Computed values

When an O atom (neighbours Ga at 1.85 Å (which has 4 O), Ga at 1.92 Å (5 O), Ga at 1.95 Å (5 O)) in amorphous form of Ga2O3 (defect-free, melt-quenched sample 8) is calculated with LAK ΔSCF on r2SCAN geometries (remark: not checked against measurements; a learned potential made the glass), the ΔBE(O 1s) relative to the O mean in the defect-free film is -0.18 eV.
When Mg replacing Ga, plus added H, near the interface of an amorphous SiO2 layer on amorphous InGaZnO4 (distance from interface 1 into the amorphous InGaZnO4: 2.7 Å) is calculated with HISS (remark: one site in one model; not checked against measurements), the E_b(H) at constant q = +1 (vs. free H atom, E_b > 0 means bound) is 4.24 eV, the E_b(H) at constant q = 0 (vs. free H atom, E_b > 0 means bound) is 5.17 eV, the hydrogen binding energy (positive when bound, relative to the free atom) for E_F at the top of the valence band of amorphous InGaZnO4 is 5.81 eV, the E_b(H) at E_F = midgap of a-InGaZnO4 (vs. free H atom, E_b > 0 means bound) is 4.79 eV and the binding energy E_b referenced to an isolated H atom, positive for a bound state, for the Fermi level at the conduction band minimum of amorphous InGaZnO4 is 3.01 eV.
We ran ωB97M-V without VV10//ωB97X-D3(BJ) on gaseous SbCl3(NMe3) (name: trichloro(trimethylamine)antimony) and found that its permanent electric dipole moment is 6.49 D.
When the band of the antisymmetric N-H stretch of NH2 bonded to Hf (the lower in wavenumber of 2 such; one mode per cell) at the reacting site before the step N-HfCl(NH2)2* + NH3 → N-Hf(NH2)3* + HCl (earlier: HfCl4 binds at N-H and loses Cl as HCl, then NH3 replaces the grafted group's Cl with NH2, releasing HCl (twice)) on β-Si3N4(0001) with 6.0 NH2 and 6.0 NH per nm² (1.5 nm² cell) is calculated with rev-vdW-DF2 (remark: not checked against measurements), the IR intensity per cell with the field normal to the surface is 0.2 km/mol.
We ran r2SCAN on HSE06 geometries on Si on Al's site next to Y on Al's site in α-Al2O3 (R-3c) (charge 0, spin 1/2, about C3 symmetry, nucleus: O with 2 Al at 1.77 to 1.79 Å and 1 Y at 2.17 Å, 2.35 Å from the atom with the most spin, mean of 3 alike) (remark: this charge is never the stable one; in a test radical the isotropic part was over 25% off the all-electron value) and found that its a_iso(¹⁷O) is -89.3 MHz and its A_dip(¹⁷O) (A∥ = A_iso + 2A_dip) is -15.7 MHz.
When the band of the Si-O stretch of O bonded to Hf and Si (mixed with the Hf-O stretch of O bonded to Hf and Si; one mode per cell) at the reacting site before the step Hf-O-H* + SiH(NMe2)3 → Hf-O-SiH(NMe2)2* + HNMe2 (earlier: HfCl4 binds at O-H and loses Cl as HCl, then H2O replaces the grafted group's Cl with OH, releasing HCl (three times)) on SiO2(101) (α-cristobalite, 4.9 single silanols/nm²) (1.6 nm² supercell) is calculated with GGA-PBEsol (remark: not checked against measurements; rough, from few k-points), the total in-plane IR intensity per cell (both components added) is 33 km/mol.
We ran GGA-PBEsol on W randomly substituted for Ru in Ru (P63/mmc) (concentration of 12.0 per 100 host sites) and found that its g(E_F), electronic density of states per atom at the Fermi level is 0.77 states/(eV atom).
We ran HISS on Mg_Si in 3C-SiC (F-43m) (net spin moment: 2 μB for charge 0, 1 μB for charge -1) (remark: such values missed their lab check) and found that its classical (Franck-Condon) emission energy for radiative electron capture at charge 0 is 1.25 eV, its vertical optical ionization energy, electron to the conduction band, initial charge state -1 is 2.14 eV, its vertical PL energy, valence band hole captured by the defect at q = -1 is 0.62 eV and its E_opt (vertical), hole photoionization to the valence band from charge 0 is 1.50 eV.
We ran r2SCAN meta-GGA on cleavage on the (100) plane of HfO2 (P42/nmc) (tetragonal structure, cut between atomic planes 1.79 Å apart, with Hf and O outermost on both sides) and found that its rigid decohesion energy at an opening of 1.4 Å is 3.774 J m⁻², its rigid decohesion energy at an opening of 1.9 Å is 4.381 J m⁻², its rigid decohesion energy at an opening of 2.6 Å is 4.768 J m⁻², its rigid decohesion energy at an opening of 3.6 Å is 4.944 J m⁻² and its energy per unit area to pull the two halves far apart without relaxation is 4.998 J m⁻².
We ran rev-vdW-DF2 on CH2CH2I adsorbed on Ir(111) precovered with 2.9 PF3 per nm² (1.03 nm² cell) (remark: this method missed its lab check on clean surfaces) and found that its ΔE_form with CH4, HI and H2 gases as the energy reference is 0.54 eV and its adsorption energy difference from the bare surface (positive if weaker) is 0.13 eV.
We ran PBE0-D3(BJ)/SMD//B3LYP-D4 on the reaction of SiF3-OH with water, assisted by H3PO4, that cleaves its Si-O bond in aqueous solution (explicit solvation by 3 further H2O, 1 mol dm⁻³ etchant, by an associative mechanism) (remark: this method missed its lab check) and found that its Gibbs free energy change at 25 °C on going from the separated reactants to transition state 4 (breaking of the Si-O bond) is 29.5 kJ/mol and its G(product complex) − G(separated reactants) at 25 °C is 3.3 kJ/mol.
We ran r2SCAN with half a core hole on an O atom (neighbours Ga at 1.86 Å (which has 4 O), Zn at 1.92 Å (4 O), In at 2.14 Å (6 O)) in amorphous oxide with a metal composition of In:Ga:Zn = 2:1:1 (non-defective cell, melt-quench realization 6, spectrum broadened by 1 eV, photon energies calibrated using the experimental ZnO peak) (remark: such values missed their lab check; a learned potential made the glass) and found that its photon energy at which the O K-edge absorption cross section first reaches 0.25 Mb is 531.79 eV, its center of gravity of the O K-edge absorption from 528 to 548 eV is 538.78 eV, its O K-edge XAS peak position (1st of 3 peaks) is 533.4 eV, its O K-edge NEXAFS peak energy (2nd peak out of 3) is 535.6 eV and its energy of the 3rd of 3 peaks in the O K-edge XAS spectrum is 537.5 eV.
We ran rev-vdW-DF2 on r2SCAN+rVV10 geometries on one W atom on free-standing pristine monolayer 1T-PtS2 (remark: the same calculation in r2SCAN+rVV10 missed its lab check; may not be converged; at its deepest site the atom has taken the place of one Pt, which it pushed off) and found that its binding energy at the most stable site, relative to the free atom (positive = bound) is 6.49 eV.
When vanadium in an interstitial position next to a substitutional gold dopant in diamond cubic Si (Fd-3m) (spin-1/2 center with charge +1 and roughly C_2v symmetry) is calculated with DD-PBE0 on HSE06 geometries (remark: the ground state is unsure; may be spin-contaminated), the total net spin on gold atoms is -0.22 electrons, the total net spin on silicon atoms is -0.58 electrons and the total net spin on vanadium atoms is 1.80 electrons.
We ran HSE06 hybrid DFT on F on N's site with added H near the interface of Si3N4 on the polar faces of GaN (6.1 Å deep in GaN, interface 1, Ga-face (0001) GaN/Si3N4) (remark: one site in one model; this method missed its lab check) and found that its E_t − E_v (+3/+1), GaN is 1.68 eV.
We ran r2SCAN meta-GGA on Zr_Ga in zinc-blende GaAs (zero net charge, N↑ − N↓ = 1) and found that its interatomic separation r(Zr-As) for the 4 As atoms closest to Zr is 2.61 Å and its Zr–As stretching force constant for the 4 nearest As neighbors is 8.0 eV/Å².
We ran r2SCAN meta-GGA on an O atom (bonded to 1 Ga and 2 Zn; 2.73 Å from the defect) at an O vacancy (charge +2; the missing O was bonded to 2 Ga and 1 Zn; nearest metals Ga at 2.3 Å, Zn at 2.4 Å, Ga at 2.6 Å, Ga at 3.5 Å and Ga at 3.6 Å) in amorphous oxide with a metal composition of In:Ga:Zn = 1:4:1 (remark: such values missed their lab check; a learned potential made the glass) and found that its electric quadrupole coupling constant C_Q of the O-17 nucleus is 5.06 MHz and its asymmetry parameter of the nuclear quadrupole interaction is 0.49.
We ran r2SCAN+rVV10 on the reaction Si-O + H2S → Si-SH + H-O of one molecule with one Si-O bond in p-OSG (SiCOH) with 2 CH3 per 3 Si (cell composition Si27C18O45H54) (before the molecule approaches to attack Si with 4 O neighbours, at one 1.61 Å bond chosen for a low-lying transition state, the departing O joined to 2 Si at 146° to the bond) (remark: the glass is a bond-switching model) and found that its q_Bader(attacked Si) is 3.27 e and its AIM charge on the departing oxygen atom is -1.64 e.
When a free-standing (001) film of 6 cation layers cut from polar orthorhombic (Pca21) ZrO2 (polar axis c, 1×2 cell, with 2 × (OH⁻ added on the positive face and H⁺ added on the negative face), doped with 2 Ga for Zr and 1 O vacancy per 53 Å² cell, dopants in the outermost cation layer at the polarization's negative face) is calculated with r2SCAN+rVV10 (remark: not checked against measurements; sensitive to the arrangement of H; the k-mesh can miss a band edge), the ionisation energy E_I on the P+ side is 6.80 eV, the IP (P⁻ surface) is 5.72 eV, the electron affinity of the positive polar surface is 3.02 eV, the EA of the negatively polarized surface is 1.93 eV and the calculated bandgap (counting any surface states) is 3.79 eV.
When acetylacetone (enol) adsorbed on hydroxylated monoclinic ZrO2(-111), with 2.3 terminal OH, 2.3 bridging OH and 2.3 H2O per nm² (molecular adsorption, coverage 0.75 nm⁻²) is calculated with r2SCAN+rVV10 (remark: at best metastable, as a reacted form is lower in r2SCAN+rVV10), the shortest bond length between an O atom of the adsorbate and an Zr atom of the surface is 2.28 Å, the min. d(H···O), H-bond with surface O-H as the donor is 1.87 Å, the maximum adsorption-induced O–H bond length change is -0.036 Å and the largest Δr(C–C) upon adsorption is -0.014 Å.
When an O atom (bonded to 2 In and 2 Ga; 2.89 Å from the defect) at interstitial H (charge +1; as a hydroxyl; nearest metals Ga at 2.3 Å, In at 2.4 Å, In at 2.6 Å, Ga at 2.7 Å and In at 2.9 Å) in amorphous indium-gallium oxide (1:2 In:Ga) is calculated with r2SCAN meta-GGA (remark: such values missed their lab check; a learned potential made the glass), the electric quadrupole coupling constant C_Q of the O-17 nucleus is 2.20 MHz and the asymmetry parameter of the nuclear quadrupole interaction is 0.80.
We ran r2SCAN+rVV10//rev-vdW-DF2 on NH3* + F* → NH2* + HF* over Mo(321) at an F precoverage of 10.8 per nm² (1.11 nm² surface supercell) (remark: not checked against measurements) and found that its reaction energy with each species adsorbed separately is 0.60 eV.
When polar orthorhombic (Pca21) HfO2 with Si on 6.25% of the cation sites and Sn on 6.25% of the cation sites (stress-free, one quasi-random Hf28Si2Sn2O64 cell, single domain, axis 1 the long one and 3 along the polarization as counted from fluorite) is calculated with DFT-LDA (remark: not checked against measurements; the polar phase is strongly distorted), the d33,f (clamped film, along c) is -6.44 pm/V.
We ran PBEsol on HSE06 geometries on Au_Al in 2H-AlN (charge +1, spin 3/2, about C3v symmetry, nucleus: Al with 4 N at 1.88 to 1.89 Å, 3.14 Å from the atom with the most spin, mean of 3 alike) (remark: the isotropic part lacks core polarization) and found that its isotropic component of the aluminum-27 hyperfine interaction is -1.42 MHz and its ²⁷Al anisotropic hyperfine constant b (A∥ = a + 2b) is 0.55 MHz.
When an In atom (bonded to 6 O at 2.06 to 2.31 Å) in amorphous oxide with a metal composition of In:Ga:Zn = 2:1:3 (defect-free, melt-quenched sample 6) is calculated with HSE06 on r2SCAN geometries (remark: such values missed their lab check, which had only other elements; a learned potential made the glass), the ¹¹⁵In NMR quadrupolar coupling parameter C_Q is -174 MHz.
When vacancy-mediated migration of platinum in RuSi (Pm-3m) (Ru-site substitutional–vacancy pair, vacancy also on the Ru site) is calculated with r2SCAN meta-GGA, the Bader charge on Pt in the most stable configuration is -1.34 e, the Pt magnetic moment in the lowest-energy configuration is 0 μ_B, the relaxation volume in the lowest-energy state is -1.7 Å3, the d_min(Pt-Si) in the lowest-energy configuration is 2.55 Å and the d_min(Pt-Ru) in the lowest-energy configuration is 2.89 Å.
When the reaction Pb* + 2 F* + 2 Al(CH3)3(g) → Pb vacancy + Pb(CH3)2(g) + 2 AlF(CH3)2(g) at a top Pb atom (originally bonded to 7 F) on PbF2 (β polymorph), (111) surface (surface unit cell of 1.35 nm²) is calculated with rev-vdW-DF2//r2SCAN+rVV10 (remark: r2SCAN+rVV10 missed its lab check on which materials etch; may include a rearrangement of the surface; the vacancy's form may be peculiar to r2SCAN+rVV10), the overall reaction energy per atom removed is 2.17 eV.
We ran ωB97M-V//ωB97X-D3(BJ) on the gas-phase dissociation Nb(SiMe3)F4 → NbF4 + SiMe3 (remark: not checked against measurements) and found that its dissociation energy at 0 K is 2.04 eV.
We ran CCSD(T)//ωB97X-D3(BJ) on the gas-phase dissociative electron attachment e⁻ + ZrCl3(NMe2) → ZrCl3⁻ + NMe2 (remark: not checked against measurements; a ground state's spin is unsure) and found that its thermochemical threshold at 0 K is 2.53 eV.
When the recoil ejection of WH from the surface of pristine W(110) after an uptake of 7.1 H atoms nm⁻² (WH with its shared ligands kicked outward normal to the surface, its W bonded to 10 surface W and 2 surface H atoms, its H atoms making 2 bonds to surface W, W 1.07 Å under the uppermost atom, 0.85 nm², 0 K) is calculated with r2SCAN meta-GGA, the mean length of the W-W bonds anchoring it to the surface, before the kick is 2.91 Å, the mean length of its W–H bonds with the surface prior to the kick is 2.01 Å, the mean length of its H–W bonds with the surface prior to the kick is 2.05 Å, the intragroup W-H bond length before the kick is 1.89 Å, the group Bader charge q_Bader before recoil is -0.08 e and the net atomic charge from Bader analysis of the W atom about to be kicked is 0.35 e.
We ran r2SCAN meta-GGA on Ti2AlC (P63/mmc) (MAX-phase structure, in shear on (0001) along [2-1-10], other stresses relaxed) and found that its deformation energy (15.8% strain in shear) is 102.0 meV atom⁻¹ and its deformation energy (17.5% strain in shear) is 118.7 meV atom⁻¹.
When interstitial O near the SiO2/Si(110) interface (1.7 Å on the Si side of interface 1, coordinated by 2 Si at charge 0 and by 2 Si at charge -2) is calculated with HISS (remark: one site in one model; one charge is only metastable; its rebonding leaves an atom further out short of a bond; the defect moves or rebonds away from this site; its depth differs with its charge; the same calculation in HSE06 missed its lab check), the (0/-1) charge transition level above the Si VBM is 4.40 eV and the (0/-2) charge transition level above the Si VBM is 2.85 eV.